DFT results

tetragonal P42/nmc HfO2 with Ce substituting 6.25% of the cations, polar-phase (111) in-plane lattice, ε_∥ = +3%, this phase in its lowest-energy epitaxial orientation, single quasirandom Hf30Ce2O64 supercell | r2SCAN+rVV10 (remark: the tetragonal cell is distorted, and is tetragonal only on average) | effective coordination number of Ce: 7.1 | mean bond length of Ce: 2.291 Å | effective coordination number of Hf: 6.4 | mean bond length of Hf: 2.132 Å | effective coordination number of O: 3.3 | mean bond length of O: 2.140 Å
orthorhombic Pca2₁ ZrO2 with Ce on 6.25% of cation sites, the dopants ordered in consecutive neighbouring cation planes perpendicular to the polar phase's b axis, variable-cell relaxation to zero stress, Zr30Ce2O64 supercell | r2SCAN+rVV10 | effective coordination number of Ce: 6.8 | mean bond length of Ce: 2.268 Å | effective coordination number of Zr: 6.7 | mean bond length of Zr: 2.149 Å | effective coordination number of O: 3.4 | mean bond length of O: 2.153 Å
Ce-doped monoclinic HfO2 (P21/c) with 12.5% of cation sites substituted, polar-phase (111) in-plane lattice, ε_∥ = 0%, this phase in its lowest-energy epitaxial orientation, single quasirandom Hf28Ce4O64 supercell | r2SCAN+rVV10 (remark: the monoclinic phase is strongly distorted) | effective coordination number of Ce: 6.4 | mean bond length of Ce: 2.264 Å | effective coordination number of Hf: 6.2 | mean bond length of Hf: 2.118 Å | effective coordination number of O: 3.1 | mean bond length of O: 2.133 Å